Q: What does harmonic transition-state theory on optB88-vdW//rev-vdW-DF2 give for CH3CH(ads) → CH2CH(ads) + H(ads) on the Mo(111) surface (remark: the same calculation in rev-vdW-DF2 missed its lab check on barriers)?
A: The log10 of the rate constant of the forward reaction in s⁻¹ at 200 °C is 10.1, the log10 of the rate constant of the forward reaction in s⁻¹ at 300 °C is 10.4, the log10 of the rate constant of the forward reaction in s⁻¹ at 400 °C is 10.6 and the log10 of the site-normalized backward rate constant in s⁻¹ at unit coverages, 300 °C is 6.9.

Task: estimate the LAK on r2SCAN geometries result for an O atom (neighbours Ga at 1.83 Å (which has 4 O), Zn at 1.95 Å (4 O), In at 2.04 Å (6 O); 2.49 Å from the defect) at interstitial H (charge -1; as H on metal; nearest metals Zn at 1.6 Å, Zn at 1.7 Å, Zn at 2.9 Å, In at 2.9 Å and Ga at 3.0 Å) in amorphous In-Ga-Zn oxide (In:Ga:Zn = 5:1:3) (remark: such values missed their lab check; a learned potential made the glass; usually not the lowest form at this charge).
Answer: ¹⁷O quadrupole coupling constant (C_Q) 5.37 MHz and asymmetry η_Q of the quadrupole coupling tensor 0.66

Q: What does r2SCAN-D4//PBE0-D3(BJ) give for the gas-phase reaction VH4 → VH3 + H (remark: not checked against measurements)?
A: The bond dissociation enthalpy (BDE) at 298 K is 178.4 kJ mol⁻¹.

Q: What does r2SCAN meta-GGA give for an O atom (bonded to 2 In and 2 Zn; 3.19 Å from the defect) at interstitial H (charge -1; as a hydroxyl; nearest metals Zn at 2.5 Å, Zn at 2.5 Å, Zn at 2.6 Å, In at 2.6 Å and In at 2.6 Å) in amorphous indium-zinc oxide (1:1 In:Zn) (remark: such values missed their lab check; a learned potential made the glass; metals trap two of the electrons, and in HSE06 such forms are almost never as stable as charge +1)?
A: The ¹⁷O quadrupole coupling constant (C_Q) is -1.11 MHz and the asymmetry η_Q of the quadrupole coupling tensor is 0.68.

Q: What does PBEsol on HSE06 geometries give for B_Si in beta-carborundum (3C polytype, charge 0, spin 1/2, about C3v symmetry, nucleus: Si with 4 C at 1.89 Å, 3.47 Å from the atom with the most spin, mean of 3 alike) (remark: the isotropic part lacks core polarization)?
A: The ²⁹Si Fermi contact term is 3.02 MHz and the anisotropic ²⁹Si hyperfine constant b (A∥ = a + 2b) is -0.23 MHz.

Q: What does r2SCAN with a full core hole give for an O atom (neighbours Ga at 1.87 Å (which has 4 O), Ga at 1.98 Å (5 O), Zn at 2.05 Å (5 O)) in amorphous phase of In-Ga-Zn-O with 2:1:2 cation stoichiometry (defect-free, quenched sample 2, 1 eV broadening, energy scale calibrated to ZnO's measured peak) (remark: not checked against measurements; a learned potential made the glass)?
A: The σ_peak (O K-edge absorption, 1st of 3 peaks) is 1.51 Mb, the O K-edge XANES peak height (absolute cross section, 2nd of 3 peaks) is 0.67 Mb and the photoabsorption cross-section σ at the 3rd of 3 O K-edge peaks is 0.51 Mb.

Task: estimate the r2SCAN+rVV10 result for the band of the symmetric N-H stretch of weakly hydrogen-bonded NH2 bonded to Si (2 modes per cell) at the reacting site after the step Mo(CO)6 → Mo(CO)5* + CO on β-Si3N4(0001) with 6.0 NH2 and 6.0 NH per nm² (1.5 nm² cell) (remark: such values missed their lab check in r2SCAN+rVV10; the product may have lower forms; rough for a hydrogen-bonded group).
Answer: ν_anh (Morse estimate) 3368 1/cm

Task: estimate the rev-vdW-DF2 on r2SCAN+rVV10 geometries result for Nb adatom on free-standing DV-graphene with 4 rim C atoms exchanged for O (remark: the same calculation in r2SCAN+rVV10 missed its lab check; a lower state that displaces an atom of the sheet isn't counted).
Answer: E_bind at the most favourable binding site, free-atom reference, positive when bound 4.63 eV and energy relative to an adatom on the pristine sheet at its deepest site -3.16 eV

Task: estimate the transition-state theory on PBEsol result for a single Ti adatom on Ti(0001) (remark: the same calculation in r2SCAN+rVV10 missed its lab check on barriers; the program warned about an electronic state; only a scale, as the barrier is under 3 kT).
Answer: jump rate per path along the easiest diffusion direction at 250 °C 1.2e+11 s⁻¹ and jump rate per path along the easiest diffusion direction at 400 °C 2e+11 s⁻¹

Task: estimate the LAK on r2SCAN geometries result for a Zn atom (bonded to 5 O; to 4 O without the defect; 3.16 Å from the defect) at interstitial H (charge -1; as a hydroxyl; nearest metals Ga at 2.2 Å, Ga at 2.5 Å, Ga at 2.7 Å, Zn at 2.8 Å and In at 3.0 Å) in amorphous InGaZnO4 (remark: such values missed their lab check; a learned potential made the glass; metals trap two of the electrons, and in HSE06 such forms are almost never as stable as charge +1; includes a lasting rearrangement of the glass).
Answer: ⁶⁷Zn quadrupolar coupling constant C_Q 16.6 MHz

Task: estimate the r2SCAN on r2SCAN+rVV10 geometries result for reacted SiH4 (split into SiH3 (on Hf and O) and H (on Hf)) on bare monoclinic HfO2(001) (coverage 0.95 per nm²) (remark: the surface is metastable, as it has a lower form; other products may be lower).
Answer: vacuum level (VL) shift due to the adsorbate, referenced to the adsorbate-free surface -0.18 eV

Q: What does ωB97M-V//r2SCAN+rVV10 give for AlMe3 adsorbed on hydroxylated bixbyite Y2O3(111), with 3.1 bridging OH per nm² (coverage 0.52 per nm², intact) (remark: not checked against measurements; counts from the monomer, though the vapour can be largely dimers)?
A: The binding energy to the surface (negative if bound) is -2.79 eV.